Simulation summary

| Compound | Symmetry | Theory | Remark | Electron effective mass [m_0] |
|---|---|---|---|---|
| Ga2AlBSb4 | P-42m, tetragonal | r2SCAN | doubtful: the gap is so narrow that the bands may be inverted | 0.18 |
| Al7P6As | R3m, rhombohedral | PBEsol | - | 0.32 |